[TASK] In-vacancy defect close to the Al2O3-on-In0.5Ga0.5As(001) interface (In0.5Ga0.5As termination: As), 2.3 Å from interface 2 on the In0.5Ga0.5As side, lower As-terminated In0.5Ga0.5As (001) abutting Al2O3, 4×As coordination (remark: one site in one model; one charge is only metastable; the defect moves or rebonds away from this site; the same calculation in HSE06 missed its lab check): transition level above valence band of In0.5Ga0.5As (0/-1) = 0.86 eV